{"formula": "process CHFBr₂(g) + e⁻ → CFBr₂(g) + H⁺(g) + 2e⁻", "xc": "CCSD(T)//ωB97X-D3(BJ)", "thermochemical threshold energy at 0 K [eV]": 17.72}
{"formula": "SiCl₄ on the (101) face of low-cristobalite SiO₂ bearing 4.9 single silanol groups per nm²", "case": "molecular adsorption, coverage 0.61 nm⁻²", "xc": "ωB97M-V//r²SCAN+rVV10", "remark": "the same calculation in r2SCAN+rVV10 missed its lab check", "adsorption energy (negative if bound) [eV]": -0.45}
{"formula": "CH₂N* dissociation to CH₂* + N* on Ni-terminated δ-Ni₂Si(100) (cell axes ordered b < a < c)", "xc": "optB88-vdW//rev-vdW-DF2", "remark": "the same calculation in rev-vdW-DF2 missed its lab check", "activation barrier from the adsorbed reactant [eV]": 1.41}
{"formula": "HfSb₂", "sg": "P4/nmm, tetragonal", "case": "crystal structure from r2SCAN", "xc": "r²SCAN + SOC", "ballistic conductance per area (across the (001) plane) [×10¹⁵ S/m²]": 0.175, "ballistic conductance per area (across the (100) plane) [×10¹⁵ S/m²]": 0.448, "ballistic conductance per area (across the (110) plane) [×10¹⁵ S/m²]": 0.407, "ballistic conductance per area (across the (101) plane) [×10¹⁵ S/m²]": 0.409, "ballistic conductance per area (across the (111) plane) [×10¹⁵ S/m²]": 0.391}